First-principles data

Sr6ZnIn (C2/m, No. 12) by r2SCAN meta-GGA (remark: doubtful: the average over energy may be far from the value at the Fermi level itself, and can even change the other way) => density of states N(E) averaged over approximately EF ± 0.4 eV 0.872 states/eV per atom
MoIr2Rh (Cmcm, No. 63), Mn_{Rh}, 1 of 8 replaced by r2SCAN meta-GGA => density of states N(E) averaged over approximately EF ± 0.4 eV 0.625 states/eV per atom
6R-tantalum disulfide, F_{S} (site 4 of 4), 1 of 16 replaced by HSE06+D3(BJ) => density of states N(E) averaged over approximately EF ± 0.4 eV 0.370 states/eV per atom
Nb5AlSn2 (C2/c, No. 15), Zr_{Nb} (15-fold site), 1 of 20 replaced by r2SCAN+SOC (remark: doubtful: the cells may differ in a second way, such as a distortion that only some of them made, so their differences needn't come from the stated change) => density of states N(E) averaged over approximately EF ± 0.4 eV 0.583 states/eV per atom